DFT results

ordered In0.5Al0.5As0.5Sb0.5 in #25; DFT (PBEsol); volume per atom: 28.4 Å³/atom
SrLaO4 in #8, +0.75% isotropic strain within the (100) plane; hybrid DFT (HSE06); volume per atom: 16.7 Å³/atom